Within GGA-PBEsol, GaN in F-43m (in shear on (111) along [1-10], other stresses relaxed) is found to have a Cauchy shear stress τ under 42% shear deformation of 14.8 GPa. Within GGA-PBEsol, ZrO$_{2}$ in Pca2$_{1}$ (polar orthorhombic, axes b < c < a, shear on the (001) plane along [010], other stress components relaxed) is found to have a Cauchy shear stress τ under 1.4% shear deformation of 1.15 GPa, a Cauchy shear stress τ under 3.5% shear deformation of 2.84 GPa, a Cauchy shear stress τ under 5.2% shear deformation of 4.22 GPa, a Cauchy shear stress τ under 6.1% shear deformation of 4.89 GPa, a Cauchy shear stress τ under 7% shear deformation of 5.55 GPa and a Cauchy shear stress τ under 8.8% shear deformation of 6.73 GPa. Within r2SCAN+rVV10, SnS$_{2}$ in P$\bar{3}$m1 (1T polytype, shearing of (0001) planes in the [2$\bar{1}$$\bar{1}$0] direction, other stresses allowed to relax) (remark: the indices depend on the axes' setting, which may be turned 180° about c from the usual one) is found to have a Cauchy shear stress τ under 8.8% shear deformation of 0.43 GPa and a Cauchy shear stress τ under 10.5% shear deformation of 0.38 GPa. Cu$_{6}$Sn$_{5}$ in C2/c (η′-phase structure, axes b < c < a, β = 98°, in shear on (100) along [010], other stresses relaxed) was studied in r²SCAN, where its Cauchy shear stress τ under 19% shear deformation equals 6.06 GPa, its Cauchy shear stress τ under 21% shear deformation equals 5.98 GPa and its Cauchy shear stress τ under 24.5% shear deformation equals 5.22 GPa. Within r²SCAN, TiO$_{2}$ in I4$_{1}$/amd (anatase-type lattice, resolved shear along [100] on the (010) plane, with the other five stress components relaxed) (remark: past the first instability in r2SCAN) is found to have a Cauchy shear stress τ under 17.5% shear deformation of 11.5 GPa, a Cauchy shear stress τ under 21% shear deformation of 13.7 GPa, a Cauchy shear stress τ under 24.5% shear deformation of 15.7 GPa, a Cauchy shear stress τ under 28% shear deformation of 17.6 GPa, a Cauchy shear stress τ under 31.5% shear deformation of 19.1 GPa and a Cauchy shear stress τ under 35% shear deformation of 20.3 GPa. Within r²SCAN, AlP in F$\bar{4}$3m (under (111)[11$\bar{2}$] shear, all other stress components relaxed) is found to have a Cauchy shear stress τ under 1.4% shear deformation of 0.57 GPa, a Cauchy shear stress τ under 3.5% shear deformation of 1.38 GPa, a Cauchy shear stress τ under 7% shear deformation of 2.60 GPa, a Cauchy shear stress τ under 10.5% shear deformation of 3.64 GPa, a Cauchy shear stress τ under 14% shear deformation of 4.53 GPa and a Cauchy shear stress τ under 17.5% shear deformation of 5.27 GPa. Within GGA-PBEsol, an ordered substitutional alloy with N occupying 1/8 of the P sites in InP in F$\bar{4}$3m (neutral In$_{8}$P$_{7}$N supercell, space group F$\bar{4}$3m, (111)[11$\bar{2}$] shear, all other stress components relaxed) is found to have a Cauchy shear stress τ under 1.4% shear deformation of 0.34 GPa, a Cauchy shear stress τ under 3.5% shear deformation of 0.80 GPa, a Cauchy shear stress τ under 7% shear deformation of 1.51 GPa, a Cauchy shear stress τ under 10.5% shear deformation of 2.10 GPa, a Cauchy shear stress τ under 14% shear deformation of 2.59 GPa and a Cauchy shear stress τ under 17.5% shear deformation of 2.96 GPa. Within RPBE, AlAs in F$\bar{4}$3m (constant hydrostatic P = −2 GPa, (111)[11$\bar{2}$] shear, other σ$_{ij}$ relaxed, stress and strain referenced to the state under P alone) is found to have a Cauchy shear stress τ under 1.4% shear deformation of 0.44 GPa, a Cauchy shear stress τ under 3.5% shear deformation of 1.08 GPa, a Cauchy shear stress τ under 7% shear deformation of 2.04 GPa, a Cauchy shear stress τ under 10.5% shear deformation of 2.88 GPa, a Cauchy shear stress τ under 14% shear deformation of 3.60 GPa and a Cauchy shear stress τ under 17.5% shear deformation of 4.22 GPa.